DFT results

We ran LDA on r2SCAN+rVV10 geometries on a free-standing (010) film of 4 cation layers cut from antipolar orthorhombic (Pbca) HfO2 (indexed on a 10.0 × 5.2 × 5.0 Å cell, bare) (remark: not checked against measurements; it may have no barrier to the lower form; only metastable) and found that its surface energy γ (mean of both faces) is 2.00 J/m², its energy difference E − Em (m: bulk monoclinic P21/c phase) is 811.9 meV per cation and its abs. face-to-face vacuum-level offset is 0.00 eV. We ran r2SCAN+rVV10 on a free-standing (100) slab of polar orthorhombic (Pca21) Hf0.5Zr0.5O2 with 6 cation layers (polar axis c, Hf and Zr in alternate planes, with 2 HCl taken up on each face per 26 Å² cell) (remark: not checked against measurements) and found that its surface energy γ (mean of both faces, relative to the crystal and free HCl at 0 K) is -0.04 J/m², its E_form from bulk monoclinic P21/c and free molecular HCl at 0 K is 28.5 meV per cation, its total energy of the corresponding bulk phase relative to the bulk m-phase (P21/c) is 38.7 meV per cation and its [E(slab + n HCl) − E(bare slab) − n E(HCl)]/n is -1.522 eV.